DFT results

rVV10 predicts that Ge$_{3}$S$_{5}$Te (P31m, #157) has a V/N of 22.0 Å3/atom.